Compound, Symmetry, Case, Theory, Bond length d of the most stretched Os–Os pair at a tensile strain of 0% [angstrom], Bond length d of the most stretched Os–Os pair at a tensile strain of 1% [angstrom], Bond length d of the most stretched Os–Os pair at a tensile strain of 2.5% [angstrom], Bond length d of the most stretched Os–Os pair at a tensile strain of 5% [angstrom], Bond length d of the most stretched Os–Os pair at a tensile strain of 7.5% [angstrom], Bond length d of the most stretched Os–Os pair at a tensile strain of 10% [angstrom]
osmium, P6_3/mmc, "under uniaxial tension along [10-10], all other stress components relaxed", DFT-r2SCAN, 2.738, 2.757, 2.786, 2.835, 2.885, 2.937